Calculated properties

pair of neutral Te and Os atoms in vacuum, spin-polarized (unrestricted), lowest state found | scalar-relativistic LDA (remark: unlike r2SCAN's) | net number of unpaired spins (0.6 Å apart): 2 | net number of unpaired spins (1.8 Å apart): 0.00
amorphous InGaZnO4 with 6.9 OH per nm², surface O atom (bonded to 2 Zn, and to Ti of the adsorbate; 0.3 Å below the adsorbate-free surface's top heavy atom) beside intact adsorbed TiCl4, coverage 0.86 per nm² | r²SCAN on r²SCAN+rVV10 geometries (remark: one small patch, and a learned potential made the glass; the surface is metastable, as it has a lower form; a bond of the surface opens) | Bader charge of O (ground state): -1.06 e | Bader charge of O (with the core hole, counting its charge): -0.69 e